Computed values

When the first transition state in the aqueous oxidation of the Si-P bond of SiH2(OH)-PH2 (a cluster model of phosphorus-doped silicon) by ClO⁻ (3 further explicit waters, etchant at 1 mol/L, multistep oxidation; at this point: Si-O forms) is calculated with B3LYP-D4/C-PCM, the internuclear distance of the scissile Si–P bond to the leaving group is 2.270 Å, the modulus of the imaginary frequency ω_i is 90 cm^-1, the forming Si–O bond distance is 2.367 Å and the ∠(forming bond, bond to LG) is 81 °.